Computed values

According to DFT (r2SCAN), MnPd4Pt4 (space group I4/mmm, No. 139) has a mean Bader charge (Mn) of 1.09 e, a mean Bader charge (Pd) of 0.01 e and a mean Bader charge (Pt) of -0.29 e.
At the DFT (r2SCAN) level, SmIr2Si2 (space group P4/nmm, No. 129) shows a mean Bader charge (Sm) of 1.68 e, a mean Bader charge (Ir) of -1.88 e and a mean Bader charge (Si) of 1.04 e.